PW6B95-D3(BJ)//ωB97X-D3(BJ) gives the reaction IrCl(CO)3(g) + SiH2Cl2(g) → Ir(SiHCl2)(CO)3(g) + HCl(g) (remark: not checked against measurements) a heat of reaction ΔH at 298 K of 22.0 kJ/mol.